An O atom (bonded to 3 In and 1 Zn at 1.95 to 2.52 Å) in amorphous In-Ga-Zn oxide (In:Ga:Zn = 10:1:1) (defect-free, quenched sample 5) was studied in r2SCAN (remark: such values missed their lab check; a learned potential made the glass), where its NQCC C_Q for ¹⁷O equals -2.89 MHz and its asymmetry parameter η of the electric field gradient tensor equals 0.16.
An O atom (bonded to 3 Ga; 2.76 Å from the defect) (the lower in coupling of 2 such) at an O vacancy holding one H (charge -1; as H on metal; the missing O was bonded to 3 Ga; nearest metals Ga at 1.6 Å, Ga at 2.1 Å, Ga at 2.2 Å, Zn at 3.2 Å and Ga at 3.6 Å) in amorphous Ga-Zn oxide (Ga:Zn = 5:1) was studied in LAK on r2SCAN geometries (remark: such values missed their lab check; a learned potential made the glass; metals trap two of the electrons), where its NQCC C_Q for ¹⁷O equals 5.41 MHz.
An O atom (neighbours Ga at 1.86 Å (which has 4 O), Ga at 1.87 Å (4 O), Zn at 1.98 Å (4 O); 2.4 Å from the defect) at an O vacancy (charge +2; the missing O was bonded to 2 Ga and 1 Zn; nearest metals Zn at 1.7 Å, Ga at 2.2 Å, Ga at 2.6 Å, Ga at 3.1 Å and Zn at 3.1 Å) in amorphous gallium-zinc oxide (2:1 Ga:Zn) was studied in HSE06 on r2SCAN geometries (remark: such values missed their lab check; a learned potential made the glass; includes a lasting rearrangement of the glass), where its NQCC C_Q for ¹⁷O equals 5.84 MHz and its asymmetry parameter η of the electric field gradient tensor equals 0.61.
Within LAK on r2SCAN geometries, an O atom (bonded to 1 In and 2 Ga; 3.08 Å from the defect) at an O vacancy with one H 2.4 Å away (charge -1; as H on metal; the missing O was bonded to 3 In and 1 Ga; the metals nearest to the vacant site are Ga at 1.4 Å, In at 1.9 Å, In at 2.1 Å, In at 2.5 Å and Ga at 3.4 Å) in am-InGaZnO4 (remark: such values missed their lab check; a learned potential made the glass; it may ionize in a larger cell; metals trap two of the electrons, and in HSE06 such forms are almost never as stable as charge +1) is found to have a NQCC C_Q for ¹⁷O of 3.38 MHz.
An O atom (neighbours In at 2.05 Å (which has 5 O), In at 2.10 Å (6 O), In at 2.11 Å (5 O); 2.69 Å from the defect) at interstitial H (charge -1; as H on metal; nearest metals In at 1.8 Å, In at 2.1 Å, Zn at 3.0 Å, In at 3.1 Å and In at 3.4 Å) in amorphous In-Ga-Zn oxide (In:Ga:Zn = 4:1:1) was studied in HSE06 on r2SCAN geometries (remark: such values missed their lab check; a learned potential made the glass; usually not the lowest form at this charge), where its NQCC C_Q for ¹⁷O equals 5.41 MHz and its asymmetry parameter η of the electric field gradient tensor equals 0.70.
Within HSE06 on r2SCAN geometries, an O atom (bonded to 2 In and 1 Ga; 3.11 Å from the defect) at an O vacancy with one H 3.3 Å away (charge -1; as H on metal; the missing O was bonded to 2 Ga and 1 Zn; the metals nearest to the vacant site are In at 1.5 Å, Ga at 1.8 Å, Zn at 2.1 Å, In at 3.2 Å and Ga at 3.3 Å) in amorphous In-Ga-Zn oxide (In:Ga:Zn = 1:2:1) (remark: such values missed their lab check; a learned potential made the glass; metals trap two of the electrons, and in HSE06 such forms are almost never as stable as charge +1) is found to have a NQCC C_Q for ¹⁷O of 5.00 MHz.
Within HSE06 on r2SCAN geometries, an O atom (bonded to 1 In, 1 Ga and 2 Zn; 2.81 Å from the defect) at an O vacancy holding one H (charge -1; as H on metal; the missing O was bonded to 2 In, 1 Ga and 1 Zn; nearest metals Ga at 1.8 Å, In at 2.1 Å, In at 2.2 Å, Zn at 2.2 Å and In at 3.5 Å) in amorphous In-Ga-Zn oxide (In:Ga:Zn = 5:1:3) (remark: such values missed their lab check; a learned potential made the glass; it may ionize in a larger cell; metals trap two of the electrons, and in HSE06 such forms are almost never as stable as charge +1) is found to have a NQCC C_Q for ¹⁷O of -3.64 MHz.
Within LAK on r2SCAN geometries, an O atom (bonded to 1 In and 2 Ga; 2.68 Å from the defect) at interstitial H (charge -1; as H on metal; nearest metals In at 1.8 Å, In at 2.0 Å, Ga at 3.2 Å, Zn at 3.3 Å and Ga at 3.5 Å) in amorphous InGaZnO_x (In/Ga/Zn molar ratio 3/1/1) (remark: such values missed their lab check; a learned potential made the glass; usually not the lowest form at this charge) is found to have a NQCC C_Q for ¹⁷O of 5.36 MHz.
An O atom (bonded to 3 Ga; 3.76 Å from the defect) at interstitial H (charge +1; as a hydroxyl; nearest metals Ga at 2.5 Å, Zn at 2.6 Å, Zn at 2.7 Å, Ga at 2.8 Å and Zn at 3.0 Å) in amorphous gallium-zinc oxide (1:2 Ga:Zn) was studied in LAK on r2SCAN geometries (remark: such values missed their lab check; a learned potential made the glass; includes a lasting rearrangement of the glass), where its NQCC C_Q for ¹⁷O equals 4.59 MHz.
An O atom (bonded to 2 In and 1 Ga; 3.20 Å from the defect) at an O vacancy holding one H (charge +1; as H on metal; the missing O was bonded to 4 In; nearest metals In at 2.2 Å, In at 2.2 Å, In at 2.4 Å, In at 2.6 Å and In at 3.6 Å) in amorphous indium-gallium oxide (2:1 In:Ga) was studied in HSE06 on r2SCAN geometries (remark: such values missed their lab check; a learned potential made the glass), where its NQCC C_Q for ¹⁷O equals 4.00 MHz.
Within HSE06 on r2SCAN geometries, an O atom (bonded to 4 In; 3.28 Å from the defect) at an O vacancy (charge 0; the missing O was bonded to 4 In; nearest metals In at 1.8 Å, In at 1.9 Å, In at 2.2 Å, In at 2.9 Å and In at 3.5 Å) in amorphous In2O3 (remark: such values missed their lab check; a learned potential made the glass; it may ionize in a larger cell) is found to have a NQCC C_Q for ¹⁷O of 2.84 MHz.
Within HSE06 on r2SCAN geometries, an O atom (bonded to 1 Ga and 2 Zn; 2.70 Å from the defect) at an O vacancy (charge 0; the missing O was bonded to 2 Ga and 1 Zn; nearest metals Ga at 1.5 Å, Ga at 1.7 Å, Zn at 2.0 Å, Zn at 3.5 Å and Ga at 3.6 Å) in amorphous InGaZnO_x (In/Ga/Zn molar ratio 1/1/2) (remark: such values missed their lab check; a learned potential made the glass; the sign means little, as η is near 1) is found to have a NQCC C_Q for ¹⁷O of 3.77 MHz.
Within HSE06 on r2SCAN geometries, an O atom (bonded to 2 In and 1 Ga; 3.24 Å from the defect) at an O vacancy holding one H (charge -1; as H on metal; the missing O was bonded to 2 In and 2 Ga; nearest metals In at 1.6 Å, In at 2.1 Å, Ga at 2.2 Å, Ga at 2.3 Å and Zn at 3.4 Å) in amorphous InGaZnO_x (In/Ga/Zn molar ratio 2/3/1) (remark: such values missed their lab check; a learned potential made the glass; metals trap two of the electrons, and in HSE06 such forms are almost never as stable as charge +1) is found to have a NQCC C_Q for ¹⁷O of 6.98 MHz.
An O atom (bonded to 4 Zn; 3.22 Å from the defect) at an O vacancy (charge +2; the missing O was bonded to 5 Zn; nearest metals Zn at 2.3 Å, Zn at 2.3 Å, Zn at 2.4 Å, Zn at 2.6 Å and Zn at 2.7 Å) in amorphous gallium-zinc oxide (1:5 Ga:Zn) was studied in LAK on r2SCAN geometries (remark: such values missed their lab check; a learned potential made the glass; includes a lasting rearrangement of the glass), where its NQCC C_Q for ¹⁷O equals 1.21 MHz.
Within HSE06 on r2SCAN geometries, an O atom (bonded to 3 Ga; 3.65 Å from the defect) at interstitial H (charge +1; as a hydroxyl; nearest metals Ga at 2.4 Å, Ga at 2.5 Å, Ga at 2.8 Å, Ga at 3.0 Å and Ga at 3.1 Å) in am-Ga2O3 (remark: such values missed their lab check; a learned potential made the glass; includes a lasting rearrangement of the glass) is found to have a NQCC C_Q for ¹⁷O of 5.20 MHz.
An O atom (bonded to 3 Ga; 3.10 Å from the defect) at interstitial H (charge +1; as a hydroxyl; nearest metals Ga at 2.3 Å, Ga at 2.5 Å, In at 2.7 Å, In at 2.8 Å and Ga at 3.3 Å) in amorphous indium-gallium oxide (1:1 In:Ga) was studied in LAK on r2SCAN geometries (remark: such values missed their lab check; a learned potential made the glass; includes a lasting rearrangement of the glass), where its NQCC C_Q for ¹⁷O equals 4.75 MHz.
Within HSE06 on r2SCAN geometries, an O atom (bonded to 2 In, 1 Ga and 1 Zn; to 2 In and 1 Ga without the defect; 3.72 Å from the defect) at interstitial H (charge -1; as a hydroxyl; nearest metals Zn at 2.5 Å, Ga at 2.7 Å, Zn at 2.7 Å, In at 2.9 Å and In at 2.9 Å) in amorphous In-Ga-Zn oxide (In:Ga:Zn = 2:1:3) (remark: such values missed their lab check; a learned potential made the glass; it may ionize in a larger cell; metals trap two of the electrons, and in HSE06 such forms are almost never as stable as charge +1; includes a lasting rearrangement of the glass) is found to have a NQCC C_Q for ¹⁷O of 3.85 MHz.
An O atom (bonded to 4 In at 2.16 to 2.43 Å) in amorphous indium-zinc oxide (5:1 In:Zn) (defect-free, quenched sample 4) was studied in r2SCAN (remark: such values missed their lab check; a learned potential made the glass), where its NQCC C_Q for ¹⁷O equals 2.19 MHz and its asymmetry parameter η of the electric field gradient tensor equals 0.51.
An O atom (bonded to 4 Zn; 2.57 Å from the defect) at interstitial H (charge -1; as H on metal; nearest metals Zn at 1.6 Å, Zn at 1.7 Å, Zn at 2.9 Å, Zn at 3.2 Å and Zn at 3.2 Å) in amorphous indium-zinc oxide (1:5 In:Zn) was studied in HSE06 on r2SCAN geometries (remark: such values missed their lab check; a learned potential made the glass; usually not the lowest form at this charge; includes a lasting rearrangement of the glass), where its NQCC C_Q for ¹⁷O equals 2.26 MHz.
An O atom (bonded to 3 Ga; 2.83 Å from the defect) at an O vacancy holding one H (charge +1; as H on metal; the missing O was bonded to 2 In and 2 Ga; nearest metals Ga at 1.9 Å, In at 2.1 Å, In at 2.3 Å, Ga at 2.5 Å and Ga at 3.7 Å) in amorphous indium-gallium oxide (1:2 In:Ga) was studied in r2SCAN (remark: such values missed their lab check; a learned potential made the glass; the structure isn't a minimum in HSE06), where its NQCC C_Q for ¹⁷O equals 4.34 MHz and its asymmetry parameter η of the electric field gradient tensor equals 0.55.
Within r2SCAN, an O atom (bonded to 2 In, 1 Ga and 1 Zn; 2.82 Å from the defect) at an O vacancy (charge +2; the missing O was bonded to 2 In, 1 Ga and 1 Zn; nearest metals Ga at 1.6 Å, Zn at 2.1 Å, In at 2.6 Å, In at 2.8 Å and Zn at 3.4 Å) in amorphous InGaZnO_x (In/Ga/Zn molar ratio 2/1/2) (remark: such values missed their lab check; a learned potential made the glass) is found to have a NQCC C_Q for ¹⁷O of -2.54 MHz and an asymmetry parameter η of the electric field gradient tensor of 0.26.
Within HSE06 on r2SCAN geometries, an O atom (bonded to 1 In and 3 Zn; 2.49 Å from the defect) at an O vacancy (charge +2; the missing O was bonded to 1 In and 3 Zn; nearest metals Zn at 2.3 Å, In at 2.3 Å, Zn at 2.6 Å, Zn at 2.7 Å and Zn at 2.7 Å) in amorphous indium-zinc oxide (1:3 In:Zn) (remark: such values missed their lab check; a learned potential made the glass) is found to have a NQCC C_Q for ¹⁷O of -2.58 MHz.
Within HSE06 on r2SCAN geometries, an O atom (bonded to 1 In and 3 Zn; 3.24 Å from the defect) at interstitial H (charge -1; as a hydroxyl; nearest metals In at 2.5 Å, In at 2.6 Å, In at 2.8 Å, In at 2.9 Å and In at 3.3 Å) in amorphous In-Zn oxide (In:Zn = 1:2) (remark: such values missed their lab check; a learned potential made the glass; metals trap two of the electrons, and in HSE06 such forms are almost never as stable as charge +1; includes a lasting rearrangement of the glass) is found to have a NQCC C_Q for ¹⁷O of -3.14 MHz.
An O atom (bonded to 4 In at 2.09 to 2.33 Å) in amorphous indium-gallium oxide (3:1 In:Ga) (defect-free, quenched sample 7) was studied in r2SCAN (remark: such values missed their lab check; a learned potential made the glass), where its NQCC C_Q for ¹⁷O equals -2.31 MHz and its asymmetry parameter η of the electric field gradient tensor equals 0.61.
An O atom (bonded to 2 In, 1 Ga and 1 Zn at 1.98 to 2.11 Å) in amorphous In-Ga-Zn oxide (In:Ga:Zn = 2:1:1) (defect-free, quenched sample 8) was studied in r2SCAN (remark: such values missed their lab check; a learned potential made the glass), where its NQCC C_Q for ¹⁷O equals 1.83 MHz and its asymmetry parameter η of the electric field gradient tensor equals 0.51.
An O atom (bonded to 2 Ga and 1 Zn at 1.83 to 2.00 Å) in amorphous InGaZnO_x (In/Ga/Zn molar ratio 1/3/2) (defect-free, quenched sample 8) was studied in HSE06 on r2SCAN geometries (remark: such values missed their lab check; a learned potential made the glass), where its NQCC C_Q for ¹⁷O equals -4.39 MHz.
An O atom (bonded to 2 In and 2 Ga at 1.82 to 2.22 Å) in amorphous InGaZnO_x (In/Ga/Zn molar ratio 1/4/1) (defect-free, quenched sample 3) was studied in r2SCAN (remark: such values missed their lab check; a learned potential made the glass), where its NQCC C_Q for ¹⁷O equals -2.17 MHz and its asymmetry parameter η of the electric field gradient tensor equals 0.16.
Within HSE06 on r2SCAN geometries, an O atom (bonded to 2 In and 1 Ga; 2.75 Å from the defect) at an O vacancy (charge 0; the missing O was bonded to 3 Ga; nearest metals Ga at 1.5 Å, Ga at 2.0 Å, Ga at 2.1 Å, In at 3.5 Å and Ga at 3.7 Å) in amorphous indium-gallium oxide (1:5 In:Ga) (remark: such values missed their lab check; a learned potential made the glass) is found to have a NQCC C_Q for ¹⁷O of 5.66 MHz.
Within r2SCAN, an O atom (bonded to 2 In, 1 Ga and 1 Zn; to 1 In, 1 Ga and 1 Zn without the defect; 3.23 Å from the defect) at interstitial H (charge -1; as a hydroxyl; nearest metals In at 2.6 Å, In at 2.6 Å, In at 2.6 Å, Ga at 2.7 Å and Zn at 2.9 Å) in amorphous InGaZnO_x (In/Ga/Zn molar ratio 5/1/6) (remark: such values missed their lab check; a learned potential made the glass; it may ionize in a larger cell; metals trap two of the electrons, and in HSE06 such forms are almost never as stable as charge +1; includes a lasting rearrangement of the glass) is found to have a NQCC C_Q for ¹⁷O of 2.39 MHz and an asymmetry parameter η of the electric field gradient tensor of 0.62.
Within HSE06 on r2SCAN geometries, an O atom (bonded to 1 In and 2 Zn; 3.54 Å from the defect) at interstitial H (charge -1; as a hydroxyl; nearest metals In at 2.2 Å, In at 2.5 Å, Zn at 2.5 Å, In at 2.9 Å and Zn at 3.2 Å) in amorphous In-Zn oxide (In:Zn = 2:1) (remark: such values missed their lab check; a learned potential made the glass; it may ionize in a larger cell; metals trap two of the electrons, and in HSE06 such forms are almost never as stable as charge +1) is found to have a NQCC C_Q for ¹⁷O of 2.57 MHz.